First-principles data

Compound  Symmetry  Functional  Energy relative to the P-4m2 ordering [meV/atom]
CdZnS2  Ima2  Stillinger-Weber (force field)  4.356